crystal & space group & system & functional & remark & result \\
\hline
lone lithium adatom on suspended monolayer 1H-MoSe₂ with one Mo vacancy and its entire first Se coordination shell of six atoms also vacant & - & - & RPBE on r2SCAN+rVV10 geometries & the same calculation in r2SCAN+rVV10 missed its lab check; the empty opening is metastable & adsorption energy at the most stable site, relative to the isolated atom (positive = bound) 3.01 eV; most favorable site energy, adatom on the perfect sheet as reference -1.93 eV \\
one Sn atom on free-standing pristine monolayer GaS & - & - & HSE06+rVV10 on r2SCAN+rVV10 geometries & the same calculation in r2SCAN+rVV10 missed its lab check & adsorption energy at the most stable site, relative to the isolated atom (positive = bound) 0.79 eV; ETS − E_free atom for penetration through the sheet 1.16 eV \\
isolated Sr atom on substrate-free 1H-MoS₂ single layer with a through-thickness S divacancy, one S atom missing from each face at the same lateral site & - & - & RPBE on r2SCAN+rVV10 geometries & the same calculation in r2SCAN+rVV10 missed its lab check & adsorption energy at the most stable site, relative to the isolated atom (positive = bound) 2.89 eV; ETS − E_free atom for penetration through the sheet 4.47 eV; most favorable site energy, adatom on the perfect sheet as reference -2.35 eV; saddle-point energy for permeation through the sheet, relative to an adatom on the pristine sheet 5.02 eV \\
Cu & Fm-3m, no. 225 & substitutional Mo-Cl pair (both on Cu sites), 108-atom host supercell & RPBE on rescaled r2SCAN geometries & the same calculation in r2SCAN missed its lab check on indium's pairs in Cu and Ag & maximum binding energy among the configurations examined (attraction positive) 0.108 eV \\
one Au atom on free-standing pristine monolayer 1T-HfSe2 & - & - & r2SCAN+rVV10 & this method missed its lab check; may not be converged & adsorption energy at the most stable site, relative to the isolated atom (positive = bound) 1.44 eV; ETS − E_free atom for penetration through the sheet 0.27 eV; E_f at the lowest-energy site (μ_Au = bulk Au) 2.38 eV; transition-state energy of through-layer migration, bulk gold as reference 4.08 eV \\
Mg single atom on free-standing graphene with a V_C defect whose 3 nearest-neighbour atoms are substituted by N & - & - & HSE06+rVV10 on r2SCAN+rVV10 geometries & the same calculation in r2SCAN+rVV10 missed its lab check & adsorption energy at the most stable site, relative to the isolated atom (positive = bound) 3.60 eV; ETS − E_free atom for penetration through the sheet -1.58 eV; most favorable site energy, adatom on the perfect sheet as reference -3.43 eV; saddle-point energy for permeation through the sheet, relative to an adatom on the pristine sheet -1.41 eV \\
one V atom on free-standing graphene with a four-atom vacancy (one C plus its three nearest neighbours removed) whose 6 rim atoms each carry one H & - & - & rev-vdW-DF2 on r2SCAN+rVV10 geometries & the same calculation in r2SCAN+rVV10 missed its lab check & adsorption energy at the most stable site, relative to the isolated atom (positive = bound) 2.73 eV; most favorable site energy, adatom on the perfect sheet as reference -1.46 eV \\
isolated Co atom on substrate-free 1H-MoTe₂ single layer with a through-thickness Te divacancy, one Te atom missing from each face at the same lateral site & - & - & HSE06+rVV10 on r2SCAN+rVV10 geometries & the same calculation in r2SCAN+rVV10 missed its lab check & adsorption energy at the most stable site, relative to the isolated atom (positive = bound) 3.20 eV; ETS − E_free atom for penetration through the sheet -2.31 eV; most favorable site energy, adatom on the perfect sheet as reference -1.96 eV; saddle-point energy for permeation through the sheet, relative to an adatom on the pristine sheet -1.07 eV \\
one Bi atom on free-standing monolayer 1T-HfSe2 with two Se vacancies, one in each face and as close as they can be & - & - & HSE06+rVV10 on r2SCAN+rVV10 geometries & the same calculation in r2SCAN+rVV10 missed its lab check; may not be converged; the empty opening is metastable & adsorption energy at the most stable site, relative to the isolated atom (positive = bound) 4.27 eV; ETS − E_free atom for penetration through the sheet -2.52 eV; most favorable site energy, adatom on the perfect sheet as reference -3.95 eV; saddle-point energy for permeation through the sheet, relative to an adatom on the pristine sheet -2.20 eV \\
one Cu atom on free-standing graphene with a six-atom hole (one ring) whose 6 rim atoms each carry one H & - & - & rev-vdW-DF2 on r2SCAN+rVV10 geometries & the same calculation in r2SCAN+rVV10 missed its lab check & adsorption energy at the most stable site, relative to the isolated atom (positive = bound) 0.69 eV; most favorable site energy, adatom on the perfect sheet as reference -0.31 eV \\
S/h-BN (one atom on a free-standing monolayer with a single N vacancy) & - & the relaxed defect's two sides differ, and one is called the upper & rev-vdW-DF2 on r2SCAN+rVV10 geometries & barely checked against measurements & adsorption energy at the most favorable site (isolated-atom reference, positive if exothermic) 5.93 eV; energy relative to an adatom on the pristine sheet (at its deepest site) -4.96 eV \\
isolated Al atom on defective free-standing ML 1T-TiS₂ (one V_S, upper S sublayer) & - & - & r2SCAN+rVV10 & this method missed its lab check; a site away from the opening is lower & adsorption energy at the most stable site, relative to the isolated atom (positive = bound) 3.36 eV; E_f at the lowest-energy site (μ_Al = bulk Al) 0.37 eV; most favorable site energy, adatom on the perfect sheet as reference 0.16 eV \\
one Ag atom on suspended single-layer 1T-HfS₂ with a closest-spaced pair of V_S, one per face & - & - & rev-vdW-DF2 on r2SCAN+rVV10 geometries & the same calculation in r2SCAN+rVV10 missed its lab check & adsorption energy at the most stable site, relative to the isolated atom (positive = bound) 2.93 eV; ETS − E_free atom for penetration through the sheet -1.40 eV; most favorable site energy, adatom on the perfect sheet as reference -1.66 eV; saddle-point energy for permeation through the sheet, relative to an adatom on the pristine sheet -0.13 eV \\
isolated Sb atom on defective free-standing ML 1T-HfS₂ (one V_S, upper S sublayer) & - & - & rev-vdW-DF2 on r2SCAN+rVV10 geometries & the same calculation in r2SCAN+rVV10 missed its lab check; may not be converged & adsorption energy at the most stable site, relative to the isolated atom (positive = bound) 3.11 eV; ETS − E_free atom for penetration through the sheet 0.98 eV; most favorable site energy, adatom on the perfect sheet as reference -2.31 eV; saddle-point energy for permeation through the sheet, relative to an adatom on the pristine sheet 1.78 eV \\
single W adatom on freestanding graphene with a trivacancy (V3) & - & - & rev-vdW-DF2 on r2SCAN+rVV10 geometries & the same calculation in r2SCAN+rVV10 missed its lab check & adsorption energy at the most stable site, relative to the isolated atom (positive = bound) 9.93 eV; most favorable site energy, adatom on the perfect sheet as reference -9.25 eV \\
Ag & Fm-3m, no. 225 & substitutional In-Pd pair (both on Ag sites), 108-atom host supercell & PBEsol on rescaled r2SCAN geometries & the same calculation in r2SCAN missed its lab check on indium's pairs in Cu and Ag & maximum binding energy among the configurations examined (attraction positive) 0.111 eV \\
single Bi atom on a pristine 2D InSe sheet, one monolayer thick and freestanding & - & - & RPBE on r2SCAN+rVV10 geometries & the same calculation in r2SCAN+rVV10 missed its lab check & adsorption energy at the most stable site, relative to the isolated atom (positive = bound) -0.05 eV; ETS − E_free atom for penetration through the sheet 1.97 eV \\
single W adatom on a free-standing pristine 1T-TiS₂ monolayer & - & - & rev-vdW-DF2 on r2SCAN+rVV10 geometries & the same calculation in r2SCAN+rVV10 missed its lab check; a lower state that displaces an atom of the sheet isn't counted & adsorption energy at the most stable site, relative to the isolated atom (positive = bound) 6.13 eV \\
CuAl₂ & I4/mcm, no. 140 & pair of Ti atoms, each substituting for Al,, θ-phase supercell with 96 lattice sites, relaxed pair distance 2.92 Å, ideal site distance 2.85 Å, 2 shared host neighbours & DFT-r2SCAN & not checked against measurements & pair binding energy (positive when binding is favorable) 0.148 eV \\
one Al atom on free-standing monolayer 1H-WS2 with one W vacancy & - & - & r2SCAN+rVV10 & this method missed its lab check & adsorption energy at the most stable site, relative to the isolated atom (positive = bound) 7.55 eV; E_f at the lowest-energy site (μ_Al = bulk Al) -3.82 eV; most favorable site energy, adatom on the perfect sheet as reference -6.47 eV \\
Pb adatom on suspended graphene containing a divacancy (DV) & - & - & RPBE on r2SCAN+rVV10 geometries & the same calculation in r2SCAN+rVV10 missed its lab check & adsorption energy at the most stable site, relative to the isolated atom (positive = bound) 1.74 eV; most favorable site energy, adatom on the perfect sheet as reference -1.76 eV \\
one Co atom on free-standing graphene with a six-atom hole (one ring) whose 6 rim atoms each carry one F & - & - & rev-vdW-DF2 on r2SCAN+rVV10 geometries & the same calculation in r2SCAN+rVV10 missed its lab check; a lower state that displaces an atom of the sheet isn't counted & adsorption energy at the most stable site, relative to the isolated atom (positive = bound) 1.28 eV; most favorable site energy, adatom on the perfect sheet as reference -0.50 eV \\
single V atom on a pristine 2D GaS sheet, one monolayer thick and freestanding & - & - & r2SCAN+rVV10 & this method missed its lab check & adsorption energy at the most stable site, relative to the isolated atom (positive = bound) 2.24 eV; ETS − E_free atom for penetration through the sheet -0.70 eV; E_f at the lowest-energy site (μ_V = bulk V) 2.67 eV; transition-state energy of through-layer migration, bulk vanadium as reference 4.21 eV \\
one Al atom on a free-standing 1H-WSe₂ monolayer with an Se tetravacancy, two adjacent sites vacant in both the top and bottom faces & - & - & HSE06+rVV10 on r2SCAN+rVV10 geometries & the same calculation in r2SCAN+rVV10 missed its lab check & adsorption energy at the most stable site, relative to the isolated atom (positive = bound) 3.58 eV; ETS − E_free atom for penetration through the sheet -2.89 eV; most favorable site energy, adatom on the perfect sheet as reference -2.55 eV; saddle-point energy for permeation through the sheet, relative to an adatom on the pristine sheet -1.85 eV \\